Calculated properties

Formula  System  Method  Remark  Result
free-standing (101) slab of tetragonal (P42/nmc) Hf$_{0.5}$Zr$_{0.5}$O$_{2}$ with 5 cation layers  orientation given for a 3.6 Å × 3.6 Å × 5.2 Å cell, alternating hafnium and zirconium planes, 1×2 lateral cell, bare surfaces  r2SCAN+rVV10  not checked against measurements  interplanar spacing of cation planes 1 and 2, indexed from the surface with the higher vacuum energy level 2.903 Å; interplanar spacing of cation planes 2 and 3, indexed from the surface with the higher vacuum energy level 2.941 Å; interplanar spacing of cation planes 3 and 4, indexed from the surface with the higher vacuum energy level 2.948 Å; interplanar spacing of cation planes 4 and 5, indexed from the surface with the higher vacuum energy level 2.905 Å
a free-standing (001) film of 6 cation layers cut from polar orthorhombic (Pca21) HfO2  polar axis c, with 2 × (F⁻ added on the positive face and O replaced by F on the negative face) per 26 Å² cell, faces named by its polarization as cut  r2SCAN+rVV10  not checked against measurements; the film left that phase as it relaxed, and what it became depends on the search  cation interlayer distance d_1,2, counted from the positive polar face 2.572 Å; cation interlayer distance d_2,3, counted from the positive polar face 2.593 Å; cation interlayer distance d_3,4, counted from the positive polar face 2.589 Å; cation interlayer distance d_4,5, counted from the positive polar face 2.593 Å; cation interlayer distance d_5,6, counted from the positive polar face 2.572 Å
polar o-phase (Pca21) ZrO$_{2}$ (001) film with 12 layers of metal ions and vacuum on both sides  c-axis polarization, per 27 Å² cell: 1 extra OH⁻ on the positive side, 1 extra H⁺ on the negative side  r2SCAN+rVV10  not checked against measurements  cation interlayer distance d_1,2, counted from the positive polar face 2.442 Å; cation interlayer distance d_2,3, counted from the positive polar face 2.527 Å; cation interlayer distance d_3,4, counted from the positive polar face 2.531 Å; cation interlayer distance d_4,5, counted from the positive polar face 2.539 Å; cation interlayer distance d_5,6, counted from the positive polar face 2.540 Å; cation interlayer distance d_6,7, counted from the positive polar face 2.540 Å